DFT results

LiLuMo3O8 in P63mc by DFT (r2SCAN) -> incompressibility 159 GPa